Relaxed structures from a DFT study of H2O adsorbed on Ru(0001) precovered with 5.9 C2H5 per nm²

They can include metastable forms and reference structures, such as a clean host or a free molecule. Learned potentials proposed many of the starting structures, and made any amorphous part.

A slab (C12H32ORu64), relaxed in rev-vdW-DF2 with the first 32 atoms held:
109
Lattice="10.8425 0 0 -5.4212 9.3898 0 0 0 25" pbc="T T F"
Ru 0 1.565 6
Ru 2.711 1.565 6
Ru 5.421 1.565 6
Ru 8.132 1.565 6
Ru -1.355 3.912 6
Ru 1.355 3.912 6
Ru 4.066 3.912 6
Ru 6.777 3.912 6
Ru -2.711 6.26 6
Ru 0 6.26 6
Ru 2.711 6.26 6
Ru 5.421 6.26 6
Ru -4.066 8.607 6
Ru -1.355 8.607 6
Ru 1.355 8.607 6
Ru 4.066 8.607 6
Ru 1.355 0.783 8.138
Ru 4.066 0.783 8.138
Ru 6.777 0.783 8.138
Ru 9.487 0.783 8.138
Ru 0 3.13 8.138
Ru 2.711 3.13 8.138
Ru 5.421 3.13 8.138
Ru 8.132 3.13 8.138
Ru -1.355 5.477 8.138
Ru 1.355 5.477 8.138
Ru 4.066 5.477 8.138
Ru 6.777 5.477 8.138
Ru -2.711 7.825 8.138
Ru 0 7.825 8.138
Ru 2.711 7.825 8.138
Ru 5.421 7.825 8.138
Ru -2.702 6.276 10.249
Ru 2.722 1.544 10.263
Ru 5.424 1.542 10.265
Ru 0.021 1.56 10.28
Ru 8.134 1.583 10.254
Ru -1.341 3.912 10.276
Ru 1.367 3.911 10.262
Ru 4.056 3.934 10.259
Ru 6.789 3.922 10.262
Ru 0.015 6.243 10.271
Ru 2.714 6.246 10.268
Ru 5.409 6.257 10.28
Ru -4.048 8.613 10.27
Ru -1.368 8.613 10.252
Ru 1.358 8.619 10.265
Ru 4.07 8.61 10.28
Ru 6.799 0.812 12.335
Ru 9.479 0.818 12.31
Ru 2.709 3.131 12.32
Ru 5.407 3.115 12.284
Ru 8.128 3.075 12.349
Ru 0.017 3.154 12.324
Ru -1.368 5.477 12.335
Ru 6.794 5.505 12.31
Ru 0.004 7.826 12.306
Ru 2.713 7.811 12.314
Ru 5.428 7.828 12.311
Ru 1.321 0.797 12.405
Ru 4.059 0.858 12.37
Ru 4.104 5.513 12.405
Ru 1.339 5.564 12.38
Ru -2.701 7.788 12.378
C 8.006 1.853 14.146
C 4.161 2.163 14.083
H 5.036 2.928 14.142
C -2.636 6.429 14.082
C 1.2 6.889 14.095
H 7.151 1.077 14.25
H 3.262 2.857 14.247
H -1.774 5.635 14.171
H 7.292 5.75 14.239
H 0.35 7.696 14.164
H 2.108 7.554 14.285
H 8.909 1.208 14.357
C 0.831 0.934 14.51
H -0.099 2.959 14.499
C 4.459 5.56 14.543
H -0.031 0.278 14.723
H 5.57 7.443 14.681
H 5.311 4.894 14.759
H 1.699 0.452 14.985
H 3.575 5.078 14.993
C 0.582 2.31 15.117
H 3.867 7.588 15.121
C 4.733 6.912 15.187
H 1.506 2.889 15.255
H 6.892 3.33 15.318
H 0.048 5.512 15.338
H 5.26 0.808 15.402
C 4.333 1.401 15.409
C 7.831 2.76 15.379
H 8.653 3.488 15.444
C 0.984 6.086 15.39
C -2.491 7.181 15.418
H -1.554 7.754 15.436
H 3.498 0.711 15.579
H 1.797 5.366 15.551
H -3.318 7.889 15.562
H 0.072 2.248 16.099
H 4.38 2.097 16.267
H 7.819 2.16 16.305
H -2.488 6.483 16.276
H 0.94 6.756 16.268
H 5.034 6.823 16.253
H 3.155 8.497 16.729
O 2.393 9.05 16.979
H 2.306 8.922 17.938

A slab (C12H32ORu64), relaxed in rev-vdW-DF2 with the first 32 atoms held:
109
Lattice="10.8425 0 0 -5.4212 9.3898 0 0 0 25" pbc="T T F"
Ru 0 1.565 6
Ru 2.711 1.565 6
Ru 5.421 1.565 6
Ru 8.132 1.565 6
Ru -1.355 3.912 6
Ru 1.355 3.912 6
Ru 4.066 3.912 6
Ru 6.777 3.912 6
Ru -2.711 6.26 6
Ru 0 6.26 6
Ru 2.711 6.26 6
Ru 5.421 6.26 6
Ru -4.066 8.607 6
Ru -1.355 8.607 6
Ru 1.355 8.607 6
Ru 4.066 8.607 6
Ru 1.355 0.783 8.138
Ru 4.066 0.783 8.138
Ru 6.777 0.783 8.138
Ru 9.487 0.783 8.138
Ru 0 3.13 8.138
Ru 2.711 3.13 8.138
Ru 5.421 3.13 8.138
Ru 8.132 3.13 8.138
Ru -1.355 5.477 8.138
Ru 1.355 5.477 8.138
Ru 4.066 5.477 8.138
Ru 6.777 5.477 8.138
Ru -2.711 7.825 8.138
Ru 0 7.825 8.138
Ru 2.711 7.825 8.138
Ru 5.421 7.825 8.138
Ru 6.792 3.907 10.245
Ru 2.688 6.249 10.231
Ru 0.009 1.558 10.29
Ru 2.693 1.552 10.264
Ru 5.44 1.567 10.26
Ru 8.132 1.573 10.291
Ru -1.354 3.909 10.255
Ru 1.342 3.903 10.272
Ru 4.091 3.905 10.258
Ru 5.438 6.243 10.266
Ru -2.707 6.251 10.267
Ru 0.006 6.26 10.255
Ru -4.07 8.62 10.277
Ru -1.345 8.601 10.282
Ru 1.356 8.602 10.274
Ru 4.072 8.615 10.289
Ru 4.082 0.792 12.291
Ru 6.777 0.78 12.313
Ru 9.479 0.784 12.346
Ru 2.722 3.13 12.3
Ru 5.366 3.099 12.346
Ru -0.015 3.151 12.347
Ru -1.352 5.49 12.333
Ru 4.026 5.475 12.289
Ru -2.7 7.814 12.297
Ru 2.694 7.803 12.327
Ru 5.437 7.781 12.329
Ru 1.349 0.792 12.421
Ru 8.132 3.166 12.401
Ru 1.392 5.499 12.356
Ru 6.751 5.532 12.36
Ru -0.014 7.865 12.4
C 4.258 2.554 14.106
C -1.347 3.996 14.063
H 3.663 5.707 14.14
C 2.568 6.098 14.054
H 4.141 1.434 14.245
H 7.519 2.843 14.241
H 3.154 2.911 14.153
H 2.734 7.247 14.174
H 5.554 7.345 14.248
H -1.204 5.084 14.349
C 6.307 6.461 14.264
H -0.366 3.528 14.367
C -0.217 8.272 14.536
O 9.357 0.574 14.625
C 1.483 0.683 14.617
H 3.362 9.166 14.572
H 10.273 0.237 14.747
H 6.593 0.591 14.69
H -2.712 7.622 14.66
H -1.184 8.771 14.699
H 2.534 0.402 14.781
C 8.335 3.387 14.847
H 5.697 5.698 14.775
H -4.467 9.158 14.95
H -0.329 7.279 14.999
C -3.382 6.899 15.158
H 1.636 2.755 15.319
C 0.846 9.084 15.267
H 7.766 4.152 15.39
C 2.003 5.679 15.422
H -2.749 6.048 15.441
H 8.682 2.599 15.528
C 4.806 3.038 15.458
H 4.863 4.135 15.497
H 2.068 4.589 15.532
H 0.948 5.962 15.529
H 1.747 8.489 15.481
C 1.155 1.811 15.601
H 5.814 2.642 15.64
H 0.079 2.017 15.683
H -3.725 7.383 16.092
H 5.901 0.075 16.241
H 4.162 2.705 16.293
H 2.566 6.133 16.259
H 1.508 1.554 16.618

A slab (C12H32ORu64), relaxed in rev-vdW-DF2 with the first 32 atoms held:
109
Lattice="10.8425 0 0 -5.4212 9.3898 0 0 0 25" pbc="T T F"
Ru 0 1.565 6
Ru 2.711 1.565 6
Ru 5.421 1.565 6
Ru 8.132 1.565 6
Ru -1.355 3.912 6
Ru 1.355 3.912 6
Ru 4.066 3.912 6
Ru 6.777 3.912 6
Ru -2.711 6.26 6
Ru 0 6.26 6
Ru 2.711 6.26 6
Ru 5.421 6.26 6
Ru -4.066 8.607 6
Ru -1.355 8.607 6
Ru 1.355 8.607 6
Ru 4.066 8.607 6
Ru 1.355 0.783 8.138
Ru 4.066 0.783 8.138
Ru 6.777 0.783 8.138
Ru 9.487 0.783 8.138
Ru 0 3.13 8.138
Ru 2.711 3.13 8.138
Ru 5.421 3.13 8.138
Ru 8.132 3.13 8.138
Ru -1.355 5.477 8.138
Ru 1.355 5.477 8.138
Ru 4.066 5.477 8.138
Ru 6.777 5.477 8.138
Ru -2.711 7.825 8.138
Ru 0 7.825 8.138
Ru 2.711 7.825 8.138
Ru 5.421 7.825 8.138
Ru -2.702 6.276 10.25
Ru 2.722 1.543 10.264
Ru 5.423 1.542 10.265
Ru 0.02 1.56 10.28
Ru 8.134 1.584 10.252
Ru -1.341 3.913 10.277
Ru 1.367 3.912 10.263
Ru 4.056 3.934 10.26
Ru 6.789 3.922 10.262
Ru 0.015 6.242 10.271
Ru 2.714 6.246 10.267
Ru 5.409 6.258 10.28
Ru -4.048 8.612 10.271
Ru -1.369 8.612 10.251
Ru 1.358 8.619 10.263
Ru 4.072 8.61 10.279
Ru 6.798 0.812 12.332
Ru 9.477 0.818 12.31
Ru 2.71 3.13 12.318
Ru 5.407 3.113 12.283
Ru 8.127 3.075 12.349
Ru 0.017 3.154 12.325
Ru -1.367 5.478 12.338
Ru 6.795 5.506 12.31
Ru 0.004 7.827 12.305
Ru 2.715 7.81 12.315
Ru 5.426 7.827 12.314
Ru 1.323 0.799 12.406
Ru 4.059 0.856 12.37
Ru 4.104 5.509 12.404
Ru 1.342 5.566 12.381
Ru -2.701 7.788 12.379
C 8.01 1.843 14.137
C 4.166 2.153 14.086
H 5.041 2.916 14.143
C -2.635 6.428 14.083
C 1.227 6.907 14.088
H 7.151 1.067 14.235
H -1.769 5.639 14.176
H 7.296 5.747 14.241
H 0.369 7.707 14.158
H 8.911 1.189 14.341
H 3.268 2.847 14.251
H 2.138 7.58 14.261
C 0.841 0.966 14.516
H -0.109 2.982 14.467
C 4.482 5.521 14.537
H -0.029 0.308 14.694
H 5.353 4.869 14.722
H 5.488 7.465 14.67
H 1.699 0.486 15.011
H 3.619 5.002 14.988
C 0.585 2.353 15.095
H 1.506 2.939 15.209
C 4.73 6.859 15.22
H 3.827 7.481 15.293
H 5.265 0.795 15.395
C 4.34 1.391 15.411
C 7.84 2.729 15.387
H 6.887 3.277 15.352
H 8.646 3.475 15.445
H 0.104 5.542 15.37
C 1.037 6.123 15.398
C -2.498 7.188 15.414
H -1.563 7.764 15.433
H -3.329 7.893 15.55
H 3.506 0.701 15.584
H 1.86 5.415 15.559
H 0.083 2.326 16.082
H 5.138 6.73 16.244
H 4.394 2.084 16.27
H 7.871 2.124 16.309
H -2.497 6.496 16.277
H 0.997 6.8 16.271
H 10.241 0.183 16.555
O 9.539 0.263 17.227
H 4.028 8.753 17.581

A slab (C12H32ORu64), relaxed in rev-vdW-DF2 with the first 32 atoms held:
109
Lattice="10.8425 0 0 -5.4212 9.3898 0 0 0 25" pbc="T T F"
Ru 0 1.565 6
Ru 2.711 1.565 6
Ru 5.421 1.565 6
Ru 8.132 1.565 6
Ru -1.355 3.912 6
Ru 1.355 3.912 6
Ru 4.066 3.912 6
Ru 6.777 3.912 6
Ru -2.711 6.26 6
Ru 0 6.26 6
Ru 2.711 6.26 6
Ru 5.421 6.26 6
Ru -4.066 8.607 6
Ru -1.355 8.607 6
Ru 1.355 8.607 6
Ru 4.066 8.607 6
Ru 1.355 0.783 8.138
Ru 4.066 0.783 8.138
Ru 6.777 0.783 8.138
Ru 9.487 0.783 8.138
Ru 0 3.13 8.138
Ru 2.711 3.13 8.138
Ru 5.421 3.13 8.138
Ru 8.132 3.13 8.138
Ru -1.355 5.477 8.138
Ru 1.355 5.477 8.138
Ru 4.066 5.477 8.138
Ru 6.777 5.477 8.138
Ru -2.711 7.825 8.138
Ru 0 7.825 8.138
Ru 2.711 7.825 8.138
Ru 5.421 7.825 8.138
Ru -2.702 6.276 10.248
Ru 2.722 1.544 10.264
Ru 5.424 1.543 10.265
Ru 0.021 1.56 10.28
Ru 8.134 1.584 10.253
Ru -1.341 3.912 10.277
Ru 1.367 3.911 10.264
Ru 4.057 3.933 10.26
Ru 6.788 3.922 10.263
Ru 0.015 6.243 10.271
Ru 2.714 6.246 10.269
Ru 5.41 6.256 10.278
Ru -4.048 8.613 10.273
Ru -1.368 8.612 10.252
Ru 1.357 8.618 10.264
Ru 4.07 8.611 10.28
Ru 6.797 0.811 12.332
Ru 9.479 0.819 12.309
Ru 2.711 3.131 12.321
Ru 5.407 3.114 12.288
Ru 0.017 3.153 12.326
Ru -1.369 5.479 12.336
Ru 6.796 5.504 12.31
Ru 0.003 7.825 12.306
Ru 2.712 7.812 12.31
Ru 5.427 7.827 12.314
Ru 1.323 0.802 12.405
Ru 4.059 0.859 12.369
Ru 8.127 3.075 12.351
Ru 4.101 5.516 12.398
Ru 1.339 5.565 12.381
Ru -2.7 7.788 12.377
C 8.011 1.846 14.143
C 4.171 2.16 14.089
C -2.645 6.425 14.077
C 1.204 6.888 14.102
H 7.152 1.07 14.234
H 5.048 2.922 14.154
H -1.784 5.632 14.172
H 7.282 5.742 14.23
H 0.36 7.699 14.166
H 8.916 1.195 14.34
H 3.275 2.851 14.268
H 2.121 7.54 14.285
C 0.837 0.97 14.51
H -0.099 2.995 14.478
C 4.455 5.617 14.535
H 5.529 7.535 14.537
H -0.023 0.317 14.734
H 5.295 4.928 14.731
H 1.706 0.496 14.99
H 3.551 5.168 14.981
C 0.589 2.353 15.099
C 4.769 6.979 15.142
H 1.511 2.935 15.228
H 3.889 7.634 15.215
H 5.268 0.755 15.348
C 4.349 1.359 15.393
C 7.837 2.727 15.395
H 6.893 3.289 15.359
H 0.025 5.55 15.362
C 0.98 6.091 15.4
C -2.515 7.178 15.414
H -1.569 7.736 15.447
H 3.511 0.667 15.544
H 8.654 3.458 15.471
H -3.333 7.898 15.542
H 1.768 5.342 15.552
H 0.082 2.304 16.083
H 5.22 6.912 16.152
H 4.412 2.025 16.27
H 7.832 2.123 16.32
H -2.539 6.482 16.273
H 0.967 6.755 16.284
H 4.636 4.648 16.648
O 4.865 4.178 17.474
H 4.465 4.711 18.179
